Simulation summary

Ba₂HfO₄ (#139) by G0W0 from r2SCAN (with r2SCAN's spin-orbit coupling added) => calculated difference between the direct and fundamental band gaps (G0W0+SOC) 0.15 eV
Sc2GeTe4 (C2/m) by G0W0 from r2SCAN (with r2SCAN's spin-orbit coupling added) => calculated difference between the direct and fundamental band gaps (G0W0+SOC) 0.40 eV
pyroxene-type BiGaO₃ by G0W0 from r2SCAN (with r2SCAN's spin-orbit coupling added) => calculated difference between the direct and fundamental band gaps (G0W0+SOC) 0.08 eV